With WC, we obtain for the (010) surface plane of InAl<sub>2</sub>AsSb<sub>2</sub> (Imm2, #44) (19.4 Å film) an IP of 4.75 eV.
With SevenNet-l3i5+D3(BJ) (machine-learned potential), we obtain for CdMg3Zn2Te6 (Cm) a bulk modulus B<sub>0</sub> of 42 GPa.
Calculations on Ta2MoS5Se (Cm) with LDA yield an average DOS within approximately ±0.2 eV of the Fermi level of 0.616 states/eV per atom.
With PBEsol+D3, we obtain for the point defect V<sub>Cu</sub><sup>0</sup> in Ca<sub>3</sub>Mg<sub>2</sub>Cu<sub>2</sub>P<sub>4</sub> (P-3m1, #164) (33-atom cell) (remark: doubtful) a total magnetic moment per cell of 0.002 μ_B and a largest on-site spin moment of 0.000 μ_B.
Calculations on Cs3K3As2 (R-3m) with HSE06 yield a computed band-gap energy of 0.00 eV.
Calculations on the (110) surface plane of HfTa<sub>4</sub>Ir<sub>5</sub> (P4/mmm, #123) (4.1 Å film) with HSEsol yield a work function of 4.41 eV.
With PBEsol, we obtain for the (100) surface plane of CsTaSBr<sub>4</sub> (C2, #5) (11.3 Å film) a mean nearest-neighbour distance of 2.583 angstrom, an extent of the slab's atomic coordinates along the surface normal of 9.448 angstrom and a shortest interatomic distance of 2.174 angstrom.
Calculations on Ni<sub>6</sub>TiSi<sub>2</sub>Ge<sub>2</sub> (Amm2, #38) with LDA (remark: doubtful: it includes the strain energy of another functional's geometry) yield a formation energy from the elements of -0.57 eV atom⁻¹.